Calculated properties

DFT-r2SCAN gives LaMgPH2 (P4mm) a centre of gravity of the occupied H 1s states with respect to the top of the valence band of -3.96 eV.
r2SCAN+rVV10 predicts that HgBiFrTe3 (Cmcm) has a centre of gravity of the occupied Te 5s states with respect to the top of the valence band of -10.22 eV, an occupation n_5p per Te atom of 4.7 and a centre of gravity of the occupied Te 5p states with respect to the top of the valence band of -1.46 eV.
r2SCAN+U+rVV10 gives MoAg2TlBr8 (P-1) a centre of gravity of the occupied Mo 4d states with respect to the top of the valence band of -3.31 eV, an occupation n_4p per Br atom of 5.3 and a centre of gravity of the occupied Br 4p states with respect to the top of the valence band of -2.73 eV.
DFT-r2SCAN gives LaAs2 (Cc) a centre of gravity of the occupied As 4p states with respect to the top of the valence band of -2.32 eV.
r2SCAN+rVV10 predicts that CsIn2Cl3 (Pmc21) has a centre of gravity of the occupied Cl 3p states with respect to the top of the valence band of -3.15 eV.
r2SCAN+U gives PuCs2I4Br2 (C2/m) a centre of gravity of the occupied I 5p states with respect to the top of the valence band of -1.05 eV, an occupation n_4p per Br atom of 5.4 and a centre of gravity of the occupied Br 4p states with respect to the top of the valence band of -1.66 eV.
r2SCAN+rVV10 gives NiNbRb2S4 (Fddd) a centre of gravity of the occupied S 3p states with respect to the top of the valence band of -3.02 eV.
r2SCAN+rVV10 gives CaTl3Cs3Cl8 (R-3m) a centre of gravity of the occupied Cl 3p states with respect to the top of the valence band of -1.49 eV.